* bare Cu(111) surface, reaction Ru(EtCp)2 → C14H17Ru* + H* (by C-H scission; Ru(EtCp)2 = bis(ethylcyclopentadienyl)ruthenium) at a full inhibitor layer of butyltrihydroxysilane (bound by Si(nBu)(OH)3 → SiC4H11O3* + ½ H2; 5.4 per nm²), less one molecule per cell,, 1.48 nm² cell: rev-vdW-DF2//r2SCAN+rVV10 (remark: not checked against measurements; a higher saddle may lie on the way; an unconfirmed saddle; the inhibitors move aside, over an unknown barrier; the reference layer relaxed to a lower form) apparent barrier (transition state vs. separated reactants) 2.71 eV, reaction barrier from the adsorbed state 3.19 eV, change in transition-state energy on inhibition, inhibited minus uninhibited, most favourable site on each surface 2.37 eV
* a-SiO2 slab with 4.1 surface OH per nm², reaction O-[C3H9Si]* + TiI4 → O-TiI3* + [C3H9Si]I at a full inhibitor layer of (dimethylamino)trimethylsilane (bound by SiMe3(NMe2) + H* → SiC3H9* + C2H7N; 2.8 per nm²), less one molecule per cell,, 1.45 nm² cell: HSE06-D3(BJ)//r2SCAN+rVV10 (remark: not checked against measurements; one patch of a glass that a learned potential made; the slab has a lower form) apparent barrier (transition state vs. separated reactants) 1.30 eV, reaction barrier from the adsorbed state 2.12 eV, adsorbed-product state energy with respect to the isolated reactants -0.46 eV, reaction energy including product desorption, relative to the separated reactants -0.24 eV
* a-HfO2 slab with 6.7 surface OH per nm², tris(methylcyclopentadienyl)yttrium adsorbed on a full inhibitor layer of aniline (bound by aniline + OH* → C6H6N* + H2O; 4.2 per nm²), less one molecule per cell,, 1.19 nm² cell: HSE06-D3(BJ)//r2SCAN+rVV10 (remark: not checked against measurements; one patch of a glass that a learned potential made) E_ads of the molecule (negative = bound) -1.02 eV
* bare TiN(100) surface, reaction RuO4 → RuO4* (between the inhibitors) at a full inhibitor layer of 1-hexyne (bound by BuCCH → C6H9* + ½ H2; 5.6 per nm²), 1.78 nm² cell, gas at 10 Pa: transition-state theory on optB88-vdW//r2SCAN+rVV10 (remark: not checked against measurements; from a constrained structure, not a true saddle; its electronic state is in doubt; the adsorbed precursor is ionized, so this holds only at about one per cell; the inhibitors move aside, over an unknown barrier; the top may be a constrained point on the way into the layer; with estimated vibrations) common logarithm of the forward reaction rate coefficient (per second, from the adsorbed state) at 250 °C 8.9